DFT results

Q: What does DFT (r2SCAN) give for the CoIr5 (151) surface in Cmmm, no. 65?
A: The E_surf is 2.76 J/m^2.